We ran hybrid DFT (HSE06) on the (010) face of purpurite (MnO4P) (O-terminated, with MnPO2 beneath, from the bulk band edges) and found that its electron affinity is 6.12 eV. We ran r2SCAN with HSE06 band edges on O(i) in orthorhombic As2O5 (equilibrated with the crystal's decomposition phases) (remark: further charges may be stable) and found that its formation energy with Fermi level at valence band top (charge 0) is 3.30 eV, its formation energy with Fermi level at valence band top (charge -1) is 6.30 eV and its formation energy with Fermi level at valence band top (charge -2) is 10.22 eV. We ran hybrid DFT (HSE06) on Va(O) in zirconium molybdenum oxide ZrMo2O8 (P-3m1, no. 164) (remark: further charges may be stable; The perfect crystal gains by a distortion that a defect or a carrier set off in another calculation, so it is probably unstable at 0 K, and these numbers are for the undistorted form) and found that its transition level above valence band (+1/0) is 3.57 eV and its transition level below conduction band (+1/0) is 1.05 eV. When an α-F3Fe(10-14) slab (F-terminated, with FeF beneath, from the bulk band edges) is calculated with r2SCAN+U, the electron affinity is 7.13 eV. We ran DFT (r2SCAN) on the (210) face of titanium copper germanide TiCuGe (Pnma, no. 62) (Ge-terminated, with Ti beneath) and found that its tensile surface stress averaged over directions is 2.7 N/m. When a random alloy of CaCu3MnTi3O12 (Im-3) is calculated with hybrid DFT (HSE06), the calculated band gap is 2.20 eV. We ran DFT (r2SCAN) on a B2Be2CaFNaO6(010) slab (Cc, no. 9) (terminated by Be2O (out of Be2B2O2), with F, O, O, B2O (out of Be2B2O2) and O beneath) and found that its filled surface states above valence top is 1.12 eV, its empty surface states below conduction bottom is 0.26 eV and its tensile surface stress averaged over directions is 0.8 N/m. We ran hybrid DFT (HSE06) on the (Va(La) + N(O)) complex in hexagonal La2O3 (P-3m1, no. 164) (remark: N_O–v_La(+4) may not be converged; shallow levels aren't counted) and found that its highest stable charge is 4 e. When S(F) in F2NP (Cmc21, no. 36) is calculated with r2SCAN+rVV10 with HSE06 band edges, the zero phonon line (electron capture at charge 0) is 4.36 eV, the relaxation energy (electron capture at charge 0) is 0.98 eV, the mean phonon energy (electron capture at charge 0) is 85 meV, the lower bound on the Huang Rhys factor (electron capture at charge 0) is 11.4, the classical barrier to nonradiative capture (electron capture at charge 0) is 2.92 eV and the emission peak if radiative (electron capture at charge 0) is 3.38 eV. When Va(Ba) in B2BaSe6 (Cmce, no. 64) is calculated with r2SCAN with HSE06 band edges (remark: further charges may be stable), the unpaired electrons (charge 0) is 2 and the unpaired electrons (charge -2) is 0.00. We ran DFT (r2SCAN) on the (101) surface of Mg7Zr (I4/mmm) (ending in half a plane of Mg over Mg, Mg, Mg and Zr) and found that its moment within spheres of topmost atoms (Zr) is 0.69 μB. We ran hybrid DFT (HSE06) on the (Va(Cu) + N(O)) complex in cuprite Cu2O (remark: the host may rearrange around v_Cu(0)) and found that its binding energy (positive if they attract) (Fermi level at the valence band's top) is 0.08 eV and its binding energy (positive if they attract) (between neutral defects) is 0.12 eV. When the (010) surface of P2Se2O9 (Cc) (ending in O (out of SeO2) over SeO (out of SeO2) and PO) is calculated with DFT (r2SCAN), the outer atoms move out from slab middle (O) is 0.02 Å. We ran DFT (r2SCAN) on the (150) face of lead zirconium titanium oxide Pb5ZrTi4O15 (Cmm2, no. 35) (Pb5O5-terminated, with ZrTi4O10 beneath, from the bulk band edges) and found that its ionization potential is 4.85 eV. When O on C's site in 4H-SiC (P63mc) is calculated with hybrid DFT (HSE06), the transition level above valence band (+2/+1) is 2.12 eV, the transition level below conduction band (+2/+1) is 1.02 eV, the transition level above valence band (+1/0) is 2.33 eV and the transition level below conduction band (+1/0) is 0.81 eV. We ran DFT (r2SCAN) on a GdHO5S(10-1) slab (P21/c, no. 14) (terminated by O (out of O4H2), with O (out of GdO), S, O, Gd (out of GdO), O, O3H2 (out of O4H2) and O beneath) and found that its surface energy is 0.55 J/m2.